Simulation summary

At the r2SCAN+U level, KU2(PO4)3 [R-3c] shows a U local moment of 1.69 μ_B.
According to r2SCAN, IrLaO<sub>6</sub>Sr<sub>2</sub> [R-3, no. 148] has an Ir local moment of 0.89 μ_B and an O local moment of 0.11 μ_B.
At the r2SCAN level, Sr4InGa [P-1] shows an In local moment of 0.11 μ_B.
According to r2SCAN, Cu2HgMnS4 [I-42m] has a Cu local moment of -0.25 μ_B, a Mn local moment of 3.59 μ_B and a S local moment of -0.11 μ_B.
At the r2SCAN+U+rVV10 level, Cs3NiBr5 [C2/m] shows a Ni local moment of 1.67 μ_B.
According to r2SCAN, Na<sub>3</sub>PuS<sub>6</sub>V<sub>2</sub> [C2/m, no. 12] has a Pu local moment of 4.31 μ_B and a V local moment of 2.03 μ_B.
At the r2SCAN level, CoLa<sub>8</sub>NiPt<sub>2</sub> [P2/m, no. 10] shows a Co local moment of 0.22 μ_B and a Ni local moment of 0.06 μ_B.
According to r2SCAN, Ag<sub>2</sub>MnZn<sub>4</sub> [Cmmm, no. 65] has a Mn local moment of 3.85 μ_B.
At the r2SCAN+rVV10 level, KNpSnBr6 [P-31c] shows a Np local moment of 3.76 μ_B.
According to r2SCAN, CoGe<sub>2</sub> [Pnnm, no. 58] has a Co local moment of 0.99 μ_B.
According to r2SCAN, K4AuO4 [I4/m] has an Au local moment of 0.24 μ_B and an O local moment of 0.16 μ_B.
According to r2SCAN, AlIrLi<sub>4</sub>O<sub>6</sub> [C2, no. 5] has an Ir local moment of 0.86 μ_B.
At the r2SCAN+U level, Na2BaCuV2O8 [C2/c] shows a Cu local moment of 0.72 μ_B.
At the r2SCAN level, La2Co3Sn [R-3m] shows a La local moment of -0.25 μ_B and a Co local moment of 1.77 μ_B.
At the r2SCAN+U+rVV10 level, Br<sub>6</sub>CoK<sub>2</sub> [R-3m, no. 166] shows a Co local moment of 2.08 μ_B and a Br local moment of -0.13 μ_B.
At the r2SCAN level, CuNi<sub>3</sub>Rh<sub>3</sub> [P6<sub>3</sub>/m, no. 176] shows a Ni local moment of 0.98 μ_B, a Rh local moment of 1.05 μ_B and a Cu local moment of 0.16 μ_B.
At the r2SCAN level, Ca8Ag2Ga [Cm] shows a Ga local moment of 0.09 μ_B.
According to r2SCAN, B<sub>7</sub>Gd<sub>3</sub>Mn [Cmcm, no. 63] has a Mn local moment of -1.80 μ_B.
According to r2SCAN, Mn2Ni5Pt [Pbam] has a Mn local moment of 3.62 μ_B and a Pt local moment of 0.26 μ_B.
According to r2SCAN, NiPt<sub>5</sub> [P4/mmm, no. 123] has a Ni local moment of 1.09 μ_B.
At the r2SCAN+U level, CaCo<sub>2</sub>Fe<sub>6</sub>O<sub>24</sub>Sr<sub>7</sub> [Amm2, no. 38] shows a Co local moment of 2.59 μ_B.
According to r2SCAN+U+rVV10, Cl<sub>4</sub>KV [I-4, no. 82] has a V local moment of 1.66 μ_B.
At the r2SCAN+U+rVV10 level, CsBe2VCl8 [R-3] shows a V local moment of 1.77 μ_B.
At the r2SCAN+rVV10 level, CuI<sub>2</sub>O<sub>6</sub> [P2<sub>1</sub>/m, no. 11] shows a Cu local moment of 0.69 μ_B.